Simulation summary

Compound, Symmetry, Method, Remark, Formation energy [eV per atom]
MgCdS2, Pmmn, PET-OMat-S (machine-learned potential), -, -0.95
BaTiAs2O8, C2/m, hybrid DFT (HSE06), -, -2.22
gamma-Mg2GeO4, -, SevenNet-0+D3(BJ) (machine-learned potential), -, -2.47
TaMoN, P4/nmm, MACE-MPA-0 (machine-learned potential), -, -0.82
NiAgAl2, R3m, hybrid DFT (HSE06), -, -0.06
PdAs2, C2/c, LAK, -, -0.31
W3Ta, Ama2, hybrid DFT (HSE06), doubtful: it includes the strain energy of another functional's geometry, 0.07
Hf3SiO8, I-42m, DFT (PBEsol), doubtful: two programs disagree under PBEsol, -3.36
YNi4Si, Cmmm, DFT (PBEsol), -, -0.64
SrMg2H6, P4/mmm, LAK, -, -0.43
Zr3Rh, Pm-3n, DFT (PBEsol), -, -0.34
K3AuO, Pm-3m, DFT (LDA), -, -0.80
CuGeTe, Pmn21, hybrid DFT (HSE06), -, 0.11
Ca4SnP, P4/mmm, MS2, -, -0.74
HfCuAg3Zn, R3m, PET-OMat-S (machine-learned potential), -, 0.12
K2CdGeSe4, I-42m, PET-OMat-S (machine-learned potential), -, -0.81
Na2CaSnBr6, R3, DFT (r2SCAN), -, -1.76
In2Ga4AsP3Sb2, C2, hybrid DFT (HSE06), -, -0.31
Ga2Al2N3Sb, Cmm2, DFT (PBEsol), -, -0.28
ordered Cs1.5Rb1.5Au2I, C2/m, MS1, -, -0.70
ordered Mg0.2Zn0.8Se0.4S0.2Te0.4, Cm, SevenNet-0 (machine-learned potential), -, -0.72
Cd2OSe, Pnma, r²SCAN+rVV10, -, -0.90
MgScAlO4, Imma, DFT (r2SCAN), -, -3.36
Ti3Ir2ZnGa2Al, Amm2, hybrid DFT (HSE06), -, -0.70